formula  case  method  remark  quadrupole interaction constant C_Q of the ⁷¹Ga nucleus [MHz]
amorphous InGaZnO4 of low density (4.75 g/cm³)  Ga atom (bonded to 4 O at 1.81 to 1.91 Å) (the highest in coupling of 3 such), defect-free, quenched sample 6  r2SCAN with semicore states  such values missed their lab check; a learned potential made the glass  19.5